crystal  case  functional  remark  result
an N vacancy with added O near the interface of Si3N4 on the polar faces of Al0.25Ga0.75N  1.4 Å into the amorphous Si3N4 from interface 2, the N face, (000-1), of Al0.25Ga0.75N against Si3N4  r2SCAN  one site in one model; not checked against measurements  dissociation energy for release of a free O atom, defect charge q = +1 in both initial and final states 7.82 eV; dissociation energy for release of a free O atom, defect charge q = 0 in both initial and final states 7.44 eV; dissociation energy for release of a free O atom, defect charge q = -1 in both initial and final states 7.35 eV; binding energy relative to an isolated O atom (positive if bound) with the Fermi level at the valence band maximum of Al0.25Ga0.75N 7.82 eV; binding energy with respect to free atomic oxygen for a mid-gap Fermi level in Al0.25Ga0.75N (positive means favourable) 7.82 eV; energy gain on capture of a neutral O atom from vacuum (Fermi level at the Al0.25Ga0.75N conduction-band minimum, positive if exothermic) 7.35 eV
regular Ge-Ge bond with added O near the interface of nitrided GeO2 on Ge(001)  1.1 Å into the Ge from interface 2  HISS  one site in one model; its rebonding leaves an atom further out short of a bond; not checked against measurements  dissociation energy for release of a free O atom, defect charge q = +2 in both initial and final states 5.02 eV; dissociation energy for release of a free O atom, defect charge q = +1 in both initial and final states 4.78 eV
V_N–O complex near the SiO2/GaN(1-100) interface  0.5 Å into the GaN from interface 1  HSE06  one site in one model; includes a wider rearrangement of the stack; not checked against measurements  dissociation energy for release of a free O atom, defect charge q = +1 in both initial and final states 7.27 eV
vacant N site with O introduced at the defect near the boundary between Si2N2O and (001)-oriented Si  0.2 Å into the Si from interface 1  r2SCAN  one site in one model; not checked against measurements  dissociation energy for release of a free O atom, defect charge q = 0 in both initial and final states 7.96 eV; Eb vs. free O atom (EF at Si midgap, positive if bound) 8.04 eV; oxygen binding energy referenced to the free atom for a Fermi level at the silicon conduction band edge (positive when bound) 7.73 eV